GaN (gallium(III) nitride), Fe_Ga–Be_i center, charge +2, spin 5/2, about Cs symmetry, nucleus: N with 3 Ga at 1.94 to 1.96 Å and 1 Fe at 1.96 Å, 1.96 Å from the atom with the most spin by hybrid DFT (HSE06) => ¹⁴N principal hyperfine coupling constant (smallest in magnitude) 4.30 MHz, ¹⁴N principal hyperfine coupling constant (middle by magnitude) 4.31 MHz, largest-magnitude principal value of the ¹⁴N hyperfine tensor 7.26 MHz, core-polarization contribution to the ¹⁴N isotropic hyperfine coupling constant -1.68 MHz
cubic boron nitride, O_N–V_B center, charge -1, spin 1/2, about Cs symmetry, nucleus: N with 4 B at 1.56 to 1.59 Å, 2.44 Å from the atom with the most spin by hybrid DFT (HSE06) => ¹⁴N principal hyperfine coupling constant (smallest in magnitude) 4.83 MHz, ¹⁴N principal hyperfine coupling constant (middle by magnitude) 4.91 MHz, largest-magnitude principal value of the ¹⁴N hyperfine tensor 12.0 MHz, core-polarization contribution to the ¹⁴N isotropic hyperfine coupling constant -2.14 MHz
AlN (aluminium nitride), Be_Al defect, charge 0, spin 1/2, about C3v symmetry, nucleus: N with 1 Be at 1.72 Å and 3 Al at 1.89 to 1.91 Å, 3.23 Å from the atom with the most spin, mean of 3 alike by hybrid DFT (HSE06) => ¹⁴N principal hyperfine coupling constant (smallest in magnitude) 0.75 MHz, ¹⁴N principal hyperfine coupling constant (middle by magnitude) 0.77 MHz, largest-magnitude principal value of the ¹⁴N hyperfine tensor 5.11 MHz, core-polarization contribution to the ¹⁴N isotropic hyperfine coupling constant -1.32 MHz